At the DFT-r2SCAN level, CrPtGa [Cm] shows a per-atom electron population of the occupied Ga(4p) states of 2.3 and a normalized first moment of the occupied Ga 4p projected density of states about E$_{F}$ of -4.24 eV.
According to DFT-r2SCAN, Y$_{3}$Rh$_{4}$In$_{7}$ [C2/m] has a per-atom electron population of the occupied In(5p) states of 2.1 and a normalized first moment of the occupied In 5p projected density of states about E$_{F}$ of -3.11 eV.
According to r2SCAN+U, Ba2V(BO3)2 [C2/m] has a per-atom electron population of the occupied O(2p) states of 5.0 and a normalized first moment of the occupied O 2p projected density of states about the VBM of -4.99 eV.
According to DFT-r2SCAN, Mg$_{5}$Pd [P4/mmm] has a per-atom electron population of the occupied Pd(4d) states of 9.7 and a normalized first moment of the occupied Pd 4d projected density of states about E$_{F}$ of -3.28 eV.
According to DFT-r2SCAN, NbMnSi [P$\bar{6}$2m] has a per-atom electron population of the occupied Nb(4d) states of 4.5, a normalized first moment of the occupied Nb 4d projected density of states about E$_{F}$ of -2.44 eV, a per-atom electron population of the occupied Mn(3d) states of 5.8, a normalized first moment of the occupied Mn 3d projected density of states about E$_{F}$ of -2.39 eV, a per-atom electron population of the occupied Si(3p) states of 3.0 and a normalized first moment of the occupied Si 3p projected density of states about E$_{F}$ of -3.64 eV.
According to DFT-r2SCAN, Ba$_{2}$Ag$_{2}$In [C2/m] has a per-atom electron population of the occupied Ba(5p) states of 6.0, a normalized first moment of the occupied Ba 5p projected density of states about E$_{F}$ of -14.35 eV, a per-atom electron population of the occupied Ag(4d) states of 9.9, a normalized first moment of the occupied Ag 4d projected density of states about E$_{F}$ of -4.91 eV, a per-atom electron population of the occupied In(5s) states of 1.6 and a normalized first moment of the occupied In 5s projected density of states about E$_{F}$ of -5.17 eV.
According to DFT-r2SCAN, Zr$_{2}$Ti$_{2}$SbAs [I4mm] has a per-atom electron population of the occupied Zr(4d) states of 3.2, a normalized first moment of the occupied Zr 4d projected density of states about E$_{F}$ of -2.18 eV, a per-atom electron population of the occupied Ti(3d) states of 3.0, a normalized first moment of the occupied Ti 3d projected density of states about E$_{F}$ of -1.34 eV, a per-atom electron population of the occupied Sb(5s) states of 1.4 and a normalized first moment of the occupied Sb 5s projected density of states about E$_{F}$ of -10.57 eV.
According to DFT-r2SCAN, Cu$_{15}$Al$_{4}$Ge [P4/mmm] has a per-atom electron population of the occupied Ge(4p) states of 3.5 and a normalized first moment of the occupied Ge 4p projected density of states about E$_{F}$ of -4.27 eV.
At the DFT-r2SCAN level, MgZr3N [Cmcm] shows a per-atom electron population of the occupied Zr(4d) states of 3.0, a normalized first moment of the occupied Zr 4d projected density of states about E$_{F}$ of -1.72 eV, a per-atom electron population of the occupied N(2p) states of 4.1 and a normalized first moment of the occupied N 2p projected density of states about E$_{F}$ of -4.94 eV.
At the DFT-r2SCAN level, Ti$_{5}$Sn$_{2}$ [C2/m] shows a per-atom electron population of the occupied Ti(3d) states of 2.9, a normalized first moment of the occupied Ti 3d projected density of states about E$_{F}$ of -1.33 eV, a per-atom electron population of the occupied Sn(5s) states of 1.4, a normalized first moment of the occupied Sn 5s projected density of states about E$_{F}$ of -8.22 eV, a per-atom electron population of the occupied Sn(5p) states of 3.2 and a normalized first moment of the occupied Sn 5p projected density of states about E$_{F}$ of -3.14 eV.
According to r2SCAN+U, ZnCoPu2O8 [Cmmm] has a per-atom electron population of the occupied Zn(3d) states of 9.9, a normalized first moment of the occupied Zn 3d projected density of states about the VBM of -5.12 eV, a per-atom electron population of the occupied Co(3d) states of 7.1, a normalized first moment of the occupied Co 3d projected density of states about the VBM of -2.88 eV, a per-atom electron population of the occupied Pu(6d) states of 1.5 and a normalized first moment of the occupied Pu 6d projected density of states about the VBM of -4.05 eV.
At the DFT-r2SCAN level, Ti$_{6}$SiBi$_{2}$ [P$\bar{6}$2m] shows a per-atom electron population of the occupied Ti(3d) states of 3.0, a normalized first moment of the occupied Ti 3d projected density of states about E$_{F}$ of -1.65 eV, a per-atom electron population of the occupied Si(3p) states of 3.2, a normalized first moment of the occupied Si 3p projected density of states about E$_{F}$ of -3.36 eV, a per-atom electron population of the occupied Bi(6s) states of 1.6 and a normalized first moment of the occupied Bi 6s projected density of states about E$_{F}$ of -12.14 eV.